{"formula": "Ba₄Al₆O₁₂S", "sg": "I4̄3m", "xc": "MACE-MPA-0 (machine-learned potential)", "Hill-averaged shear modulus G_H [GPa]": 34.11, "Hill Young's modulus E_H [GPa]": 87.85, "elastic stiffness coefficient c11 [GPa]": 102.8, "elastic stiffness coefficient c12 [GPa]": 52.07, "elastic stiffness coefficient c44 [GPa]": 41.56, "polycrystalline Poisson's ratio ν (Hill average)": 0.288}
{"formula": "Mo₄GaC₂P", "sg": "P6̄m2", "xc": "PET-OMat-S (machine-learned potential)", "Hill-averaged shear modulus G_H [GPa]": 90.27, "Hill Young's modulus E_H [GPa]": 233.4, "elastic stiffness coefficient c11 [GPa]": 273.3, "elastic stiffness coefficient c12 [GPa]": 108.7, "elastic stiffness coefficient c13 [GPa]": 158.1, "elastic stiffness coefficient c33 [GPa]": 316.9}
{"formula": "BaSrAg2Te2F2", "sg": "P4mm", "xc": "PET-MAD-S 1.6 (machine-learned potential)", "Hill-averaged shear modulus G_H [GPa]": 22.32, "Hill Young's modulus E_H [GPa]": 58.06, "elastic stiffness coefficient c11 [GPa]": 94.09, "elastic stiffness coefficient c12 [GPa]": 28.12, "elastic stiffness coefficient c13 [GPa]": 37.38, "elastic stiffness coefficient c33 [GPa]": 54.47}
{"formula": "Zr₂PtIr₃Si₄", "sg": "P4̄m2", "case": "keeping the Zr₂PtNi₃Si₄ lattice", "xc": "PET-OMat-S (machine-learned potential)", "Hill-averaged shear modulus G_H [GPa]": 76.98, "Hill Young's modulus E_H [GPa]": 214.3, "elastic stiffness coefficient c11 [GPa]": 386.8, "elastic stiffness coefficient c12 [GPa]": 292.3, "elastic stiffness coefficient c13 [GPa]": 290.1, "elastic stiffness coefficient c33 [GPa]": 461.7}